Computed values

Within MACE-MPA-0 (machine-learned potential), Cs2NaAuO [P4/mmm] is found to have a formation energy of -0.79 eV per atom.